{"compound": "Sr6GaRu2O12", "space_group": "C2/m", "method": "r2SCAN", "remark": "without LO-TO splitting", "highest phonon wavenumber at q = 0 (without LO–TO splitting) [cm^-1]": 772}
{"compound": "EuAu3(CN)6·3H2O", "space_group": "P6_3/mcm", "method": "PBEsol+U", "remark": "without LO-TO splitting", "highest phonon wavenumber at q = 0 (without LO–TO splitting) [cm^-1]": 3541}
{"compound": "TeSeO", "space_group": "P2_1/m", "method": "r²SCAN+rVV10", "remark": "has imaginary modes; without LO-TO splitting", "highest phonon wavenumber at q = 0 (without LO–TO splitting) [cm^-1]": 614}
{"compound": "PbBaF6", "space_group": "R-3m", "method": "r2SCAN", "remark": "has imaginary modes; without LO-TO splitting", "highest phonon wavenumber at q = 0 (without LO–TO splitting) [cm^-1]": 530}